DFT results

Cs2ZnSn (Pmma) by DFT-r2SCAN → atomic volume 54 Å^3/atom
Ba4O2TeSe (P4mm) by r2SCAN+rVV10 → E_form -2.5 eV per atom
TiNF (P4/nmm) by r2SCAN+rVV10 → theoretical electronic band gap 0.8 eV
Ba3Mn4As2P4 (Pmm2, no. 25), transition: Néel by r2SCAN fit to orders, Monte Carlo → antiferromagnetic ordering temperature T_N by total-energy mapping 385 K
LuInGa2O6 (P-3m1, no. 164) by DD-r2SCANH with spin-orbit coupling → minimum direct energy gap less the fundamental gap with the dielectric-dependent hybrid DD-r²SCANH 0.22 eV
zinc hexafluorotitanate (R-3, no. 148), spin polarization neglected by DFT-r2SCAN → E_form -3.3 eV per atom
vanadyl molybdate (P4/n, no. 85) by HSE06+D3 → E_form -2.2 eV per atom
VMoF6 (Fm-3m, no. 225) by DFT-r2SCAN → E_form -2.9 eV per atom
Dy2MnSbO7 (Imma) by r2SCAN+U → E_form -2.9 eV per atom
U3O8 (Cmmm) by r2SCAN+U → largest atomic magnetic moment 0.89 μB, saturation magnetisation μ_0M_s 0.00 T, energetic preference for ferromagnetism over the lowest-lying alternative ordering -12 meV per magnetic atom
ordered PtSn0.5Si0.5 (Pmmn, no. 59), compare: mixture by LDA against the same mixture → E(compound) − E(competing-phase mixture) in DFT-LDA 31 meV atom⁻¹
vanadium tetrachloride (I222, no. 23) by r2SCAN+U+rVV10 (remark: the magnetic order is undecided) → largest atomic magnetic moment 0.89 μB, saturation magnetisation μ_0M_s 0.08 T, energetic preference for ferromagnetism over the lowest-lying alternative ordering 0.0 meV per magnetic atom
elpasolite Cs2KInF6 (Fm-3m) by PBE0 → atomic volume 20 Å^3/atom
NaMoO2 (P-1) by r2SCAN+rVV10 → D_calc 5.99 g/cc, decomposition energy ΔE_d (compound minus competing phases) -11 meV atom⁻¹, atomization energy per atom 5.20 eV per atom
LaRh2As2 (I4/mmm, no. 139) by DFT-r2SCAN → atomic volume 19 Å^3/atom
potassium hexaboride (Pm-3m, no. 221) by DFT-r2SCAN → atomic volume 11 Å^3/atom